DFT-LDA gives monoclinic Ba12Lu5Bi9O42 (space group C2/m) a net magnetic moment μ of 0.00 μB/atom.
DFT (r2SCAN) gives LaFeSi2 (space group Cmcm) a net magnetic moment μ of 0.00 μB/atom.
DFT (PBEsol) gives rhombohedral Y2Fe3Ru (space group R-3m) a net magnetic moment μ of 0.88 μB/atom.
DFT (r2SCAN) gives Ti5Fe3C (space group P4/mmm) a net magnetic moment μ of 0.00 μB/atom.
r²SCAN+rVV10 gives orthorhombic V3Te2Se (space group Pmma) a net magnetic moment μ of 0.00 μB/atom.
DFT (r2SCAN) predicts that full-Heusler Fe2TaGa has a net magnetic moment μ of 0.00 μB/atom.
r²SCAN+rVV10 gives HfNi4As4 (space group Pm) a net magnetic moment μ of 0.00 μB/atom.
DFT (r2SCAN) gives InTi3N3 (space group P4/nmm) a net magnetic moment μ of 0.00 μB/atom.